Q: What does PBE give for Ta2AsP (Imm2) (-2.25% (001) biaxial strain)?
A: The distance from As to its farthest first-shell neighbor is 2.615 Å and the strain component in the direction normal to (001) is 2.343 %.

Q: What does PBEsol give for In2AlP2As (Imm2) ([010] axis strained uniaxially by -2%)?
A: The distance from As to its farthest first-shell neighbor is 2.619 Å and the mean ε_trans is 0.542 %.